Computed values

Calculations on MgSnAs2 in R3m with SevenNet-l3i5 (machine-learned potential) (remark: without LO-TO splitting) yield a highest zone-center phonon of 272 cm⁻¹.

When Al0.5In0.5N (alloy, wurtzite, P63mc) is measured, the optical gap is 2.56 eV (film, sputtered on sapphire, degenerate n-type 10^20-10^21 cm-3, Burstein-Moss shifted). Calculations on AlInN$_{2}$ (aluminum indium nitride) in Cm with LAK yield a calculated band gap of 2.16 eV.

With DFT (PBE), we obtain for a Cu$_\text{i}^{×}$ center in Sc$_{2}$CO in P$\bar{6}$m2 (32-atom supercell) a largest shift of a host atom of 0.165 Å.

With PET-OMat-S (machine-learned potential), we obtain for Al$_{3}$BiAsSb (11$\bar{2}$0) in P3m1 (film 4.3 angstroms in thickness) a surface energy of 0.39 J/m².

Calculations on Na$_{3}$LiO$_{2}$ (sodium lithium oxide) in Pn$\bar{3}$m with PBEsol+D3(BJ) yield an electron effective mass of 0.38 electron masses.

With DFT (PBE), we obtain for a (110) slab of Sc$_{2}$InN$_{3}$ (scandium indium nitride) in I4/mmm (film 6.9 angstroms in thickness) a calculated smallest direct gap of 1.109 eV.

With r2SCAN meta-GGA, we obtain for RuIrO4 in P-421m a lattice constant a of 4.493 Å and a lattice constant c of 6.295 Å.

Calculations on orthorhombic RhGe (001) (film 16.1 angstroms in thickness) with DFT (PBE) yield a work function of 4.54 eV.

Calculations on Au$_{2}$O$_{3}$ (gold oxide) in Fdd2 with HSE06@PBE yield a calculated band gap of 2.42 eV.

With PW91, we obtain for a V$_\text{O}^{×}$ center in magnesite (MgCO$_{3}$) (40-atom supercell, referenced to the pure elements) a formation energy of 5.00 eV.

Calculations on a Bi$_\text{Nb}$ center (site 3 of 3) in Nb$_{5}$MoN$_{6}$ (niobium molybdenum nitride) in P$\bar{6}$m2 (5% Bi-doped) with revPBE yield a density of states within about 0.4 eV of the Fermi level of 0.298 states/eV per atom.

With PBE+D3(BJ), we obtain for a neutral Bi interstitial in BiSb3Se3Te3 in Pm (40-atom cell) a calculated gap between filled and empty levels of 0.000 eV.